Calculated properties

Task: estimate the HSE06 hybrid DFT result for the BeCd₃Te₄ (100) surface (I4̄2m, no. 121) (6.3 Å thin film).
Answer: average nearest-neighbour interatomic distance 2.532 angstrom, z_max − z_min of the slab's atomic positions 6.466 angstrom and shortest interatomic distance d_min 2.362 angstrom

Task: estimate the r2SCAN meta-GGA result for the AsCuZn (112̄0) surface (P6₃mc, no. 186) (4.1 Å thin film).
Answer: average nearest-neighbour interatomic distance 2.371 angstrom, z_max − z_min of the slab's atomic positions 3.109 angstrom and shortest interatomic distance d_min 2.369 angstrom

Task: estimate the r2SCAN meta-GGA result for the (100) surface of TaNbGe4 (C2/m) (8.5 Å film).
Answer: average nearest-neighbour interatomic distance 2.641 angstrom, z_max − z_min of the slab's atomic positions 6.644 angstrom and shortest interatomic distance d_min 2.620 angstrom

Task: estimate the r2SCAN meta-GGA result for the MnO₈Sb₂Sn (010) surface (Cmmm, no. 65) (6.8 Å thin film) (remark: not the ground state).
Answer: average nearest-neighbour interatomic distance 2.006 angstrom, z_max − z_min of the slab's atomic positions 6.295 angstrom and shortest interatomic distance d_min 1.971 angstrom